TiVP4O14 (P1); HSE03 (remark: doubtful: it includes the strain energy of another functional's geometry); mixing enthalpy with respect to P21 VP2O7 and P21 TiP2O7: 0.755 meV/atom